DFT results

Formula	Space group	System	Functional	Calculated electronic band gap [eV]
GeSiSn2	P3m1, trigonal	pressurized to 4.5 GPa	DFT-PBE	0.00